{"compound": "ordered In₀.₈Al₀.₂P₀.₆Sb₀.₄", "space_group": "No. 44", "system": "4 GPa", "method": "SevenNet-0 (machine-learned potential)", "volume [Å³ per atom]": 26.9}
{"compound": "Ba2N2H", "space_group": "C2/c", "system": "-2% biaxial strain in the (001) plane", "method": "SevenNet-0 (machine-learned potential)", "volume [Å³ per atom]": 21.3}
{"compound": "Al₃BN₃Sb", "space_group": "No. 156", "method": "BLYP", "volume [Å³ per atom]": 14.7}
{"compound": "ordered Ga₀.₅Al₁.₅NAs", "space_group": "No. 35", "method": "DFT-r2SCAN", "volume [Å³ per atom]": 15.8}